Simulation summary

clean Ta-terminated θ-TaN(0001) surface with an adsorbed Ru_5 cluster, lowest flat-lying form; DFT-PBEsol; shortest Ru-Ru distance within the cluster 2.70 Å; shortest distance to a surface Ta atom 2.48 Å; net Bader charge on the cluster -3.08 e; net Hirshfeld spin moment on the cluster 0.0 μB; adhesion energy against the free cluster frozen in this shape (positive if bound) 24.95 eV
cluster of 4 Ru atoms on the clean β-Si₃N₄(0001) surface, lowest heaped or upright form; r2SCAN+rVV10 (remark: the surface is metastable, as it has a lower form); shortest Ru-Ru distance within the cluster 2.33 Å; shortest distance to a surface N atom 1.92 Å; net Bader charge on the cluster 0.35 e; net Hirshfeld spin moment on the cluster 3.8 μB; adhesion energy against the free cluster frozen in this shape (positive if bound) 11.97 eV
5-atom Ru nucleus on low-cristobalite SiO₂(101) covered with 4.9 NH₂ per nm², lowest flat-lying form; r2SCAN+rVV10 (remark: may include a change of the surface itself; the surface is metastable, as it has a lower form); shortest Ru-Ru distance within the cluster 2.19 Å; shortest distance to a surface N atom 2.13 Å; net Bader charge on the cluster -0.18 e; net Hirshfeld spin moment on the cluster 5.8 μB; adhesion energy against the free cluster frozen in this shape (positive if bound) 2.71 eV
3-atom Ru cluster on the Cu(100) surface, lowest heaped or upright form; r2SCAN+rVV10 (remark: the heaped form may be barely stable, or a saddle); shortest Ru-Ru distance within the cluster 2.36 Å; shortest distance to a surface Cu atom 2.50 Å; net Bader charge on the cluster -0.01 e; net Hirshfeld spin moment on the cluster 5.8 μB; adhesion energy against the free cluster frozen in this shape (positive if bound) 6.05 eV